bare Ru(0001) vs. methylated a-SiO2 as a SiOCH model (2.8 nm⁻² Si-CH3, 1.4 nm⁻² OH), initial uptake of bis(cyclopentadienyl)ruthenium after the inhibitor trimethoxy(propyl)silane (100 Pa; a layer with a one-molecule gap in each cell wherever it stays), precursor at 10 Pa | transition-state theory on rev-vdW-DF2//r2SCAN+rVV10 (no better than guessing on published processes) (remark: this method missed its lab check on sticking probabilities; first steps on ideal surfaces, not a film's selectivity; one patch of a glass that a learned potential made; the slab may have a lower form; this approach missed its lab check on selectivity; uptake on Ru(0001) is rough; uptake on SiOCH may be too low) | log10(R_Ru(0001)/R_SiOCH) for uptake at 150 °C: 19.2 | log10(R_Ru(0001)/R_SiOCH) for uptake at 250 °C: 14.6 | log10(R_Ru(0001)/R_SiOCH) for uptake at 350 °C: 11.7